First-principles data

| formula | space group | system | method | result |
|---|---|---|---|---|
| Ti2Co3IrIn2 | P4/nmm | double counting: fixed, bands: r2scan, kelvin: 600 | r2SCAN+DMFT at 600 K with a fixed double counting, paramagnetic | E_g (DMFT, paramagnetic) 0.0 eV; maximum persistent local moment μ_loc (one Cartesian component, paramagnetic DMFT) 0.51 Bohr magnetons; largest single-axis instantaneous local moment from dynamical mean-field theory 1.56 Bohr magnetons |
| YMn2Fe2Al8 | Fmmm | double counting: fixed, bands: pbesol, kelvin: 600 | PBEsol+DMFT at 600 K with a fixed double counting, paramagnetic | E_g (DMFT, paramagnetic) 0.0 eV; correlation-induced mass enhancement calculated with DMFT 2.93; linear specific-heat coefficient γ (DMFT, per f.u.) 114.6 mJ/(mol K²); long-time local moment from DMFT 1.85 Bohr magnetons; equal-time local moment from DMFT 2.58 Bohr magnetons |
| LaMgCo2 | Pmma | double counting: fixed, bands: pbesol, kelvin: 600 | PBEsol+DMFT at 600 K with a fixed double counting, paramagnetic | E_g (DMFT, paramagnetic) 0.0 eV; correlation-induced mass enhancement calculated with DMFT 1.93; linear specific-heat coefficient γ (DMFT, per f.u.) 46.8 mJ/(mol K²); maximum persistent local moment μ_loc (one Cartesian component, paramagnetic DMFT) 0.68 Bohr magnetons; largest single-axis instantaneous local moment from dynamical mean-field theory 1.54 Bohr magnetons |
| Ti2Fe2Co2SnGe | P-4m2 | double counting: fixed, bands: pbesol, kelvin: 600 | PBEsol+DMFT at 600 K with a fixed double counting, paramagnetic | E_g (DMFT, paramagnetic) 0.0 eV; correlation-induced mass enhancement calculated with DMFT 2.09; linear specific-heat coefficient γ (DMFT, per f.u.) 60.0 mJ/(mol K²); maximum persistent local moment μ_loc (one Cartesian component, paramagnetic DMFT) 0.74 Bohr magnetons; largest single-axis instantaneous local moment from dynamical mean-field theory 1.80 Bohr magnetons |
| LuZrMnB6 | Pbam | double counting: fixed, kelvin: 600 | PBEsol+DMFT at 600 K with a fixed double counting, paramagnetic | E_g (DMFT, paramagnetic) 0.0 eV; correlation-induced mass enhancement calculated with DMFT 1.20; linear specific-heat coefficient γ (DMFT, per f.u.) 3.9 mJ/(mol K²); maximum persistent local moment μ_loc (one Cartesian component, paramagnetic DMFT) 0.20 Bohr magnetons; largest single-axis instantaneous local moment from dynamical mean-field theory 1.87 Bohr magnetons |
| Pd6BiSe2 | I4mm | - | PBEsol+DMFT at 600 K with a fixed double counting, paramagnetic | E_g (DMFT, paramagnetic) 0.0 eV; correlation-induced mass enhancement calculated with DMFT 1.06; linear specific-heat coefficient γ (DMFT, per f.u.) 12.6 mJ/(mol K²); largest single-axis instantaneous local moment from dynamical mean-field theory 0.76 Bohr magnetons; maximum persistent local moment μ_loc (one Cartesian component, paramagnetic DMFT) 0.05 Bohr magnetons |
| PbInTiS4 | Pnma | double counting: fixed, bands: pbesol, kelvin: 600 | PBEsol+DMFT at 600 K with a fixed double counting, paramagnetic | E_g (DMFT, paramagnetic) 0.0 eV; correlation-induced mass enhancement calculated with DMFT 1.60; linear specific-heat coefficient γ (DMFT, per f.u.) 18.9 mJ/(mol K²); maximum persistent local moment μ_loc (one Cartesian component, paramagnetic DMFT) 0.57 Bohr magnetons; largest single-axis instantaneous local moment from dynamical mean-field theory 1.56 Bohr magnetons |
| Ba2Fe3IrAs4 | Ibam | - | r2SCAN+DMFT at 600 K with a fixed double counting, paramagnetic | E_g (DMFT, paramagnetic) 0.0 eV; largest single-axis instantaneous local moment from dynamical mean-field theory 2.23 Bohr magnetons; maximum persistent local moment μ_loc (one Cartesian component, paramagnetic DMFT) 1.37 Bohr magnetons |
| FeNiSi | Pnma | double counting: fixed, bands: r2scan, kelvin: 600 | r2SCAN+DMFT at 600 K with a fixed double counting, paramagnetic | E_g (DMFT, paramagnetic) 0.0 eV; maximum persistent local moment μ_loc (one Cartesian component, paramagnetic DMFT) 0.87 Bohr magnetons; largest single-axis instantaneous local moment from dynamical mean-field theory 1.84 Bohr magnetons |
| Nb3Fe3C | Fd-3m | double counting: fixed, bands: pbesol, kelvin: 600 | PBEsol+DMFT at 600 K with a fixed double counting, paramagnetic | E_g (DMFT, paramagnetic) 0.0 eV; correlation-induced mass enhancement calculated with DMFT 1.80; linear specific-heat coefficient γ (DMFT, per f.u.) 29.1 mJ/(mol K²); maximum persistent local moment μ_loc (one Cartesian component, paramagnetic DMFT) 0.90 Bohr magnetons; largest single-axis instantaneous local moment from dynamical mean-field theory 2.05 Bohr magnetons |
| FeCo3Rh4Si4 | Pm | double counting: fixed, bands: r2scan, kelvin: 600 | r2SCAN+DMFT at 600 K with a fixed double counting, paramagnetic | E_g (DMFT, paramagnetic) 0.0 eV; correlation-induced mass enhancement calculated with DMFT 1.44; linear specific-heat coefficient γ (DMFT, per f.u.) 24.5 mJ/(mol K²); maximum persistent local moment μ_loc (one Cartesian component, paramagnetic DMFT) 0.58 Bohr magnetons; largest single-axis instantaneous local moment from dynamical mean-field theory 1.77 Bohr magnetons |
| Zr2CoN | Cmcm | double counting: fixed, bands: pbesol, kelvin: 600 | PBEsol+DMFT at 600 K with a fixed double counting, paramagnetic | E_g (DMFT, paramagnetic) 0.0 eV; correlation-induced mass enhancement calculated with DMFT 1.43; linear specific-heat coefficient γ (DMFT, per f.u.) 11.7 mJ/(mol K²); maximum persistent local moment μ_loc (one Cartesian component, paramagnetic DMFT) 0.39 Bohr magnetons; largest single-axis instantaneous local moment from dynamical mean-field theory 1.47 Bohr magnetons |
| Ti2Te3 | C2/m | double counting: fixed, bands: pbesol, kelvin: 600 | PBEsol+DMFT at 600 K with a fixed double counting, paramagnetic | E_g (DMFT, paramagnetic) 0.0 eV; correlation-induced mass enhancement calculated with DMFT 1.44; linear specific-heat coefficient γ (DMFT, per f.u.) 15.6 mJ/(mol K²); maximum persistent local moment μ_loc (one Cartesian component, paramagnetic DMFT) 0.47 Bohr magnetons; largest single-axis instantaneous local moment from dynamical mean-field theory 1.69 Bohr magnetons |
| Ti8ReFe7 | Pm-3m | double counting: fixed, bands: r2scan, kelvin: 600 | r2SCAN+DMFT at 600 K with a fixed double counting, paramagnetic | E_g (DMFT, paramagnetic) 0.0 eV; correlation-induced mass enhancement calculated with DMFT 1.15; linear specific-heat coefficient γ (DMFT, per f.u.) 10.8 mJ/(mol K²); maximum persistent local moment μ_loc (one Cartesian component, paramagnetic DMFT) 0.06 Bohr magnetons; largest single-axis instantaneous local moment from dynamical mean-field theory 1.59 Bohr magnetons |
| YCo2Cu3 | Cmmm | double counting: fixed, bands: pbesol, kelvin: 600 | PBEsol+DMFT at 600 K with a fixed double counting, paramagnetic | E_g (DMFT, paramagnetic) 0.0 eV; correlation-induced mass enhancement calculated with DMFT 1.81; linear specific-heat coefficient γ (DMFT, per f.u.) 36.6 mJ/(mol K²); maximum persistent local moment μ_loc (one Cartesian component, paramagnetic DMFT) 0.59 Bohr magnetons; largest single-axis instantaneous local moment from dynamical mean-field theory 1.51 Bohr magnetons |
| Fe7CuAl14 | P4/mmm | double counting: fixed, bands: r2scan, kelvin: 600 | r2SCAN+DMFT at 600 K with a fixed double counting, paramagnetic | E_g (DMFT, paramagnetic) 0.0 eV; correlation-induced mass enhancement calculated with DMFT 1.16; linear specific-heat coefficient γ (DMFT, per f.u.) 4.3 mJ/(mol K²); maximum persistent local moment μ_loc (one Cartesian component, paramagnetic DMFT) 0.08 Bohr magnetons; largest single-axis instantaneous local moment from dynamical mean-field theory 1.54 Bohr magnetons |
| MgVMo3N6 | P-6c2 | double counting: fixed, bands: r2scan, kelvin: 600 | r2SCAN+DMFT at 600 K with a fixed double counting, paramagnetic | E_g (DMFT, paramagnetic) 0.0 eV; maximum persistent local moment μ_loc (one Cartesian component, paramagnetic DMFT) 0.94 Bohr magnetons; largest single-axis instantaneous local moment from dynamical mean-field theory 1.77 Bohr magnetons |
| YMnC2 | Amm2 | double counting: fixed, bands: r2scan, kelvin: 600 | r2SCAN+DMFT at 600 K with a fixed double counting, paramagnetic | E_g (DMFT, paramagnetic) 0.0 eV; maximum persistent local moment μ_loc (one Cartesian component, paramagnetic DMFT) 0.72 Bohr magnetons; largest single-axis instantaneous local moment from dynamical mean-field theory 2.07 Bohr magnetons |
| ScZr4Ti3Fe16 | R3m | - | r2SCAN+DMFT at 600 K with a fixed double counting, paramagnetic | E_g (DMFT, paramagnetic) 0.0 eV; largest single-axis instantaneous local moment from dynamical mean-field theory 1.97 Bohr magnetons; maximum persistent local moment μ_loc (one Cartesian component, paramagnetic DMFT) 0.81 Bohr magnetons |
| In2HfTi2Mo4S14 | P312 | double counting: fixed, bands: pbesol, kelvin: 600 | PBEsol+DMFT at 600 K with a fixed double counting, paramagnetic | E_g (DMFT, paramagnetic) 0.0 eV; correlation-induced mass enhancement calculated with DMFT 1.37; linear specific-heat coefficient γ (DMFT, per f.u.) 20.3 mJ/(mol K²); maximum persistent local moment μ_loc (one Cartesian component, paramagnetic DMFT) 0.38 Bohr magnetons; largest single-axis instantaneous local moment from dynamical mean-field theory 1.52 Bohr magnetons |
| Co3Ni | I4/mmm | - | PBEsol+DMFT at 600 K with a fixed double counting, paramagnetic | E_g (DMFT, paramagnetic) 0.0 eV; correlation-induced mass enhancement calculated with DMFT 2.27; linear specific-heat coefficient γ (DMFT, per f.u.) 62.2 mJ/(mol K²); largest single-axis instantaneous local moment from dynamical mean-field theory 1.64 Bohr magnetons; maximum persistent local moment μ_loc (one Cartesian component, paramagnetic DMFT) 0.86 Bohr magnetons |
| CrCoP | Pnma | double counting: fixed, bands: r2scan, kelvin: 600 | r2SCAN+DMFT at 600 K with a fixed double counting, paramagnetic | E_g (DMFT, paramagnetic) 0.0 eV; long-time local moment from DMFT 1.80 Bohr magnetons; equal-time local moment from DMFT 2.62 Bohr magnetons |
| NbMn4Al8 | I4/mmm | double counting: fixed, bands: pbesol, kelvin: 600 | PBEsol+DMFT at 600 K with a fixed double counting, paramagnetic | E_g (DMFT, paramagnetic) 0.0 eV; correlation-induced mass enhancement calculated with DMFT 1.73; linear specific-heat coefficient γ (DMFT, per f.u.) 32.6 mJ/(mol K²); maximum persistent local moment μ_loc (one Cartesian component, paramagnetic DMFT) 0.80 Bohr magnetons; largest single-axis instantaneous local moment from dynamical mean-field theory 2.07 Bohr magnetons |
| HfFe4Al8 | I4/mmm | double counting: fixed, bands: r2scan, kelvin: 600 | r2SCAN+DMFT at 600 K with a fixed double counting, paramagnetic | E_g (DMFT, paramagnetic) 0.0 eV; maximum persistent local moment μ_loc (one Cartesian component, paramagnetic DMFT) 0.84 Bohr magnetons; largest single-axis instantaneous local moment from dynamical mean-field theory 1.82 Bohr magnetons |
| MgTi3C2N2 | R-3m | double counting: fixed, bands: pbesol, kelvin: 600 | PBEsol+DMFT at 600 K with a fixed double counting, paramagnetic | E_g (DMFT, paramagnetic) 0.0 eV; correlation-induced mass enhancement calculated with DMFT 1.05; linear specific-heat coefficient γ (DMFT, per f.u.) 2.6 mJ/(mol K²); maximum persistent local moment μ_loc (one Cartesian component, paramagnetic DMFT) 0.03 Bohr magnetons; largest single-axis instantaneous local moment from dynamical mean-field theory 1.48 Bohr magnetons |
| Bi2Cu4S5 | R-3m | - | PBEsol+DMFT at 600 K with a fixed double counting, paramagnetic | E_g (DMFT, paramagnetic) 0.0 eV; correlation-induced mass enhancement calculated with DMFT 1.00 |
| FeGa | Pm-3m | double counting: fixed, bands: r2scan, kelvin: 600 | r2SCAN+DMFT at 600 K with a fixed double counting, paramagnetic | E_g (DMFT, paramagnetic) 0.0 eV; maximum persistent local moment μ_loc (one Cartesian component, paramagnetic DMFT) 0.63 Bohr magnetons; largest single-axis instantaneous local moment from dynamical mean-field theory 1.80 Bohr magnetons |
| ScMoFeRu3Ga2 | Cmme | double counting: fixed, bands: pbesol, kelvin: 600 | PBEsol+DMFT at 600 K with a fixed double counting, paramagnetic | E_g (DMFT, paramagnetic) 0.0 eV; correlation-induced mass enhancement calculated with DMFT 1.46; linear specific-heat coefficient γ (DMFT, per f.u.) 20.0 mJ/(mol K²); maximum persistent local moment μ_loc (one Cartesian component, paramagnetic DMFT) 0.71 Bohr magnetons; largest single-axis instantaneous local moment from dynamical mean-field theory 1.88 Bohr magnetons |
| Mn3As | Pm-3n | double counting: fixed, bands: pbesol, kelvin: 600 | PBEsol+DMFT at 600 K with a fixed double counting, paramagnetic | E_g (DMFT, paramagnetic) 0.0 eV; long-time local moment from DMFT 3.13 Bohr magnetons; largest single-axis instantaneous local moment from dynamical mean-field theory 3.39 Bohr magnetons |
| YCr2Si2 | I4/mmm | double counting: fixed, bands: r2scan, kelvin: 600 | r2SCAN+DMFT at 600 K with a fixed double counting, paramagnetic | E_g (DMFT, paramagnetic) 0.0 eV; long-time local moment from DMFT 1.38 Bohr magnetons; equal-time local moment from DMFT 2.42 Bohr magnetons |
| Mn4Al11 | P-1 | double counting: fixed, bands: r2scan, kelvin: 600 | r2SCAN+DMFT at 600 K with a fixed double counting, paramagnetic | E_g (DMFT, paramagnetic) 0.0 eV; maximum persistent local moment μ_loc (one Cartesian component, paramagnetic DMFT) 1.14 Bohr magnetons; largest single-axis instantaneous local moment from dynamical mean-field theory 2.18 Bohr magnetons |
| Zr2Cr4Si5 | Ibam | double counting: fixed, kelvin: 600 | PBEsol+DMFT at 600 K with a fixed double counting, paramagnetic | E_g (DMFT, paramagnetic) 0.0 eV; correlation-induced mass enhancement calculated with DMFT 1.40; linear specific-heat coefficient γ (DMFT, per f.u.) 28.2 mJ/(mol K²); maximum persistent local moment μ_loc (one Cartesian component, paramagnetic DMFT) 0.50 Bohr magnetons; largest single-axis instantaneous local moment from dynamical mean-field theory 2.09 Bohr magnetons |